RbLuO2 (space group P63/mmc), neutral Li interstitial, 32-atom cell
functional: GGA-PBEsol
calculated widest gap near the Fermi level: 3.297 eV
calculated gap between filled and empty levels: 0.000 eV

W5MoIr5Cu (space group Pm), V substituting for W (site 5 of 5), 1 in 10
functional: r²SCAN
lattice constant a: 5.540 Å
lattice constant b: 4.431 Å
lattice constant c: 7.278 Å
mean distance from the doped site to its 12 nearest neighbours: 2.723 Å
change in volume per atom: -0.641 %

CsB3H8 (space group No. 63), carbon substituting for boron (C_B) (5-fold site), 1 in 18
functional: DFT-LDA
net spin moment of the cell: 1 μB
largest spin moment on one atom: 0.490 μB

Cs3NbO8 (space group No. 121), neutral cesium vacancy (V_Cs) (8-fold site), 24-atom cell, from the pure elements
functional: GGA-PBEsol
formation energy: 3.68 eV